Simulation summary

amorphous Zn2SiO4, reaction Si-O + CH3OH → Si-OCH3 + H-O of one molecule with one Si-O bond, at one 1.66 Å bond picked as typical, with the attacked Si bonded to 4 O, and the leaving O to 2 Si and 1 Zn at angles of 120° and 121° to the bond
functional: r²SCAN+rVV10
remark: a learned potential made the glass; other bonds change too; includes a lasting rearrangement of the glass
zero-point correction to the energy of the molecule beside the bond before it reacts (relative to the free gas and the empty glass): 0.19 eV
zero-point correction to the reaction energy (from the free gas and the empty glass): 0.13 eV

reaction Ru(Me-amd)2(CO)2* → Ru(Me-amd)2(CO)* + CO* on Ru(10-15) precovered with 5.9 CH3 per nm², 1.69 nm² cell, Me-amd: N,N'-dimethylacetamidinate
functional: harmonic transition-state theory on optB88-vdW//rev-vdW-DF2
remark: the same calculation in rev-vdW-DF2 missed its lab check on clean surfaces' barriers; the layer rearranges into a higher form than its reference, and a lower one may exist; the saddle has no imaginary mode on a rigid slab; the search may have missed a lower arrangement of the layer; may be too fast, as any rise to the separated fragments isn't counted
log10 of the forward rate constant in s⁻¹ (200 °C): 8.1
log10 of the forward rate constant in s⁻¹ (300 °C): 8.9
log10 of the forward rate constant in s⁻¹ (400 °C): 9.5

zircon-type hafnium silicate, F–F complex (FO–FO), charge +1, spin 1/2, about C2 symmetry, nucleus: Hf with 8 O at 2.11 to 2.31 Å, 5.52 Å from the atom with the most spin, mean of 2 alike
functional: HSE06
remark: this charge is never the stable one
net spin on the atom (in its Voronoi cell): 0.001 electrons
net d spin on the atom (in its PAW sphere): 0.001 electrons

initially bare Si(100), with buckled dimers (p(2×2)), after adding 13.5 F per nm², one impact of a neutral 25 eV He atom, incident along the normal, on a line that passes 0.72 Å from F 1.0 Å above the top and 1.81 Å from Si 0.2 Å below the top, slab at 0 K, depths below the host's highest atom, negative above it
functional: r²SCAN molecular dynamics
remark: one trajectory, not a mean
gain in potential energy (at 77.1 fs): 11.56 eV
gain in potential energy (at 118.8 fs): 11.22 eV
gain in potential energy (at 242.7 fs): 7.17 eV

β-Si₃N₄(0001) covered with NH₂ (6.0 nm⁻²) and NH (6.0 nm⁻²), band of the antisymmetric C-H stretch of CH3 bonded to N (the higher in wavenumber of 2 such; one mode per cell) at the reacting site before the step N-Hf(NH2)(NEtMe)2* + NH3 → N-Hf(NH2)2(NEtMe)* + HNEtMe (earlier: Hf(NEtMe)4 binds at N-H and loses NEtMe as HNEtMe, then NH3 replaces the grafted group's NEtMe with NH2, releasing HNEtMe), 1.5 nm² supercell
functional: rev-vdW-DF2
mean length of the stretching bonds: 1.103 Å

pristine GaN (101̄0) facet, C atom (bonded to H, O and 2 C) of intact adsorbed AlMe2(OiPr), surface concentration Γ = 1.01 nm⁻²
functional: PBEsol ΔSCF on r²SCAN+rVV10 geometries
remark: its lab check passed, but had no case like this; at best metastable, as a reacted form is lower
core-level C 1s binding energy (from the vacuum level of the adsorbate-free surface, calibrated to one measured line): 291.36 eV

corundum (alumina), Ta incorporated on the Al sublattice (TaAl), overall spin moment 1 μB when the defect charge is -3, 0 μB when it is -4, metastable arrangement when it is -3
functional: r²SCAN
remark: one charge is never the lowest (negative U); an unsure charge correction; such energies were too low in their lab check
vertical photoionization energy (electron release from charge -4): 1.99 eV
vertical emission energy if radiative (hole capture at charge -4): 5.16 eV

the aqueous cleavage of the Ge-Si bond of GeH2(OH)-SiH3 (a cluster model of SiGe) by OH⁻ with N(CH3)4⁺, 3 further explicit waters, etchant at 1 mol/L, its parts already together, associative path
functional: PBE0-D3(BJ)/SMD//B3LYP-D4
remark: this method missed its lab check; the change with temperature is unreliable; ωB97M-V's barriers for Ge and SiGe are far above those from measured etch rates
log10 of the Eyring rate per bond in s⁻¹ (80 °C, 1 mol/L of preassociated etchant): -1.3